DFT results

Within r2SCAN+rVV10, O-site Cl (4-fold site) in NiCu3O6 (Cmmm) (1 in every 18 substituted) (remark: doubtful: it includes the strain energy of another functional's geometry) is found to have a ΔE_sub of 1.03 eV.
Within PBEsol+DMFT, RuRh7Pt4 (P-3m1) is found to have a largest lasting magnetic moment of any d shell in the paramagnetic regime of 0.208 μB and a maximum instantaneous local moment of a d shell of 1.614 μB.